Simulation summary

the aqueous cleavage of the B-O bond of BF2-OSi(OH)3 (a cluster model of borosilicate glass) by H3PO4, 3 further explicit waters, etchant at 1 mol/L, associative path; PBE0-D3(BJ)/SMD//B3LYP-D4 (remark: this method missed its lab check; rough, as its top isn't a saddle); Gibbs free energy barrier at 25 °C (largest rise from the reactants or any preceding minimum): 71.9 kJ mol⁻¹; log10 k (Eyring, per bond, k in s⁻¹, 25 °C, 1 M etchant): 0.2
a-Si$_{3}$N$_{4}$ surface bearing 4.3 NH$_{2}$ groups and 4.3 NH groups per nm², reaction HexSH → C6H13S* + H* (by S-H scission, opening one of the surface's Si-N bonds; HexSH = hexanethiol), 1.16 nm² cell, gas at 10 Pa; transition-state theory on HSE06-D3(BJ)//r2SCAN+rVV10 (remark: r2SCAN+rVV10 missed its lab check on sticking probabilities; its edge-sharing tetrahedra may be unusually reactive; one patch of a glass that a learned potential made; the slab has a lower form; with estimated vibrations); log10 k$_{fwd}$ (k$_{fwd}$ in s⁻¹, adsorbed reactant) at 250 °C: 3.8
an adlayer of RuCp on Ru(10-15), 1.35 nm² cell; RPBE//rev-vdW-DF2 (remark: not checked against measurements); E$_{f}$ per adsorbate at 0.7 nm⁻² (average, referenced to Ru(s), CH$_{4}$(g) and H$_{2}$(g)): 5.29 eV; E$_{f}$ per adsorbate at 1.5 nm⁻² (average, referenced to Ru(s), CH$_{4}$(g) and H$_{2}$(g)): 5.59 eV; E$_{f}$ per adsorbate at 2.2 nm⁻² (average, referenced to Ru(s), CH$_{4}$(g) and H$_{2}$(g)): 5.64 eV; E$_{f}$ per adsorbate at 3.0 nm⁻² (average, referenced to Ru(s), CH$_{4}$(g) and H$_{2}$(g)): 5.79 eV; E$_{f}$ per adsorbate at 4.4 nm⁻² (average, referenced to Ru(s), CH$_{4}$(g) and H$_{2}$(g)): 6.93 eV
Ni-site Al at the coincidence interface of NiAl(110) on O-terminated α-quartz SiO$_{2}$(0001), substituting for Ni 1.3 Å from the interface plane, one antisite atom per 1.74 nm², matched at 15:8 surface cells, rotated by 30°, SiO2 strained by 2.9% and 0.8%; DFT-r2SCAN (remark: not checked against measurements; an idealized interface, with no sites tried inside the SiO2; the partner has distorted); segregation energy relative to a substitutional site in bulk NiAl (negative = favorable segregation): -2.40 eV
Mo(110) with one threefold-site O atom per two top-layer Mo atoms (2×1 periodicity), Si atom (bonded to 3 H and N) of intact adsorbed SiH3(NiPr2), coverage 0.89 per nm²; r2SCAN on r2SCAN+rVV10 geometries (remark: at best metastable, as a reacted form is lower); Si Bader charge (ground state): 2.70 e; Bader charge on core-ionised Si, counting the hole's positive charge: 1.85 e; change in adsorbate Bader electron population from the ground state to the core-hole state (overestimates electron transfer): 0.51
pseudomorphic Os film on Rh(110), 1 monolayer; r2SCAN+rVV10 (remark: the slab's magnetism may be an artefact); Φ: 4.82 eV; minimum first-layer–substrate Rh distance: 2.55 angstrom; Bader charge per atom in the first layer: 0.06 e; abs(m$_{s}$) per atom in the topmost layer, Hirshfeld partitioning: 0.40 Bohr magnetons; top-layer d-band centroid relative to the Fermi energy: -1.74 eV
gaseous TeH(iPr), name: hydrido(isopropyl)tellurium; binary-encounter-Bethe (BEB) theory on Hartree-Fock orbitals with an ωB97M-V threshold (remark: not checked against measurements); peak value of the total electron ionisation cross-section Q$_{ion}$: 13.7 Å²; incident electron energy at maximum ionization cross section: 64 eV
wurtzite GaN with Gd on 16.7% of the cation sites, (0001) film at +2% biaxial strain, one quasi-random Ga40Gd8N48 cell, lowest unconstrained path found for polarization reversal in 48 formula units; HSE06 on r2SCAN+rVV10 geometries (remark: 4f levels left out); calculated E$_{gap}$ (at the transition state): 2.62 eV
CrB-type NbB, r2SCAN structure, axes c < a < b; PBEsol + Boltzmann transport with a constant relaxation time (remark: the same calculation in r2SCAN missed its lab check on Hall coefficients for a constant mean free path); ordinary R$_{H}$ at 295 K (H ∥ a, low-field limit, negative if electron-like): -4.56 ×10⁻¹⁰ m³/C; ordinary low-field Hall coefficient R$_{H}$ for B ∥ b at 295 K (negative for electrons): -4.07 ×10⁻¹⁰ m³/C; ordinary Hall resistivity per unit field ρ$_{H}$/B at 295 K for weak B along c (negative for electron-like conduction): -8.43 ×10⁻¹⁰ m³/C; directionally averaged low-field Hall coefficient R$_{0}$ at T = 295 K: -5.68 ×10⁻¹⁰ m³/C
complexation reaction [Ge(OH)$_{4}$] + C$_{2}$H$_{5}$NO$_{2}$ → [Ge(C$_{2}$H$_{4}$NO$_{2}$)(OH)$_{3}$(H$_{2}$O)] in water, ligand, in any protonation state: glycinate; r2SCAN-D4/SMD//B3LYP-D4 with 12 explicit outer waters (remark: not checked against measurements, and ωB97M-V/SMD's mean absolute error on binding constants is 1.8 log units); log10 equilibrium constant (25 °C): 0.3
InGaZnO$_{4}$ (amorphous, 6.9 surface OH per nm²), C atom (in C2H6Al; bonded to 3 H and Al; one of 2 alike) of reacted AlMe3 (split into C2H6Al (on O) and CH3 (on Ga)), coverage 0.86 per nm²; PBEsol ΔSCF on r2SCAN+rVV10 geometries (remark: not checked against measurements; one small patch, and a learned potential made the glass; the surface is metastable, as it has a lower form; other products may be lower); ΔBE(C 1s) vs. C bonded to 3 H and Al in AlMe3(g): -1.30 eV
WSi2 (space group I4/mmm), Sn on Si's site; optB86b-vdW on r2SCAN geometries (remark: not checked against measurements; may not be converged with the cell's size); solution energy of Sn relative to bulk Sn and bulk Si: 2.19 eV
indium zinc oxide (amorphous, 1 In per 3 Zn), O atom (bonded to 4 Zn; 2.91 Å from the defect) at an O vacancy holding two H (charge +2; as one H on metal and a hydroxyl; the missing O was bonded to 3 In and 1 Zn; nearest metals Zn at 2.1 Å, In at 2.1 Å, In at 2.2 Å, In at 2.7 Å and Zn at 2.8 Å); DFT-r2SCAN (remark: such values missed their lab check; a learned potential made the glass; the sign means little, as η is near 1); ¹⁷O quadrupolar coupling constant C_Q: -2.40 MHz; asymmetry parameter η of the electric field gradient tensor: 0.98
SiH3(NMe2) adsorbed on fluorinated rutile TiO2(110), with 5.2 terminal F and 5.2 bridging F per nm², coverage 0.87 per nm², intact; r2SCAN+rVV10 (remark: not checked against measurements; the gap nearly closes, so it's sensitive to the cell and method; depends on the slab's thickness; the surface is metastable, as it has a lower form; at best metastable, as a reacted form is lower in r2SCAN+rVV10); ΔE$_{ads}$ (negative means binding): -0.72 eV
one HF molecule on free-standing monolayer 1H-MoS2 with one Mo vacancy, in its physisorption well; HSE06-D3(BJ) on r2SCAN+rVV10 geometries; calculated Γ–Γ electronic gap with 80 membrane atoms per supercell: 0.89 eV
isolated Rb⁰–Zr⁰ atom pair, lowest electronic state found, head-on collision, by centre-of-mass energy; scalar-relativistic r2SCAN (remark: not checked against measurements); minimum interatomic separation R$_{min}$ in a collision at 300 eV: 0.903 angstrom; minimum interatomic separation R$_{min}$ in a collision at 1000 eV: 0.639 angstrom; minimum interatomic separation R$_{min}$ in a collision at 3000 eV: 0.4586 angstrom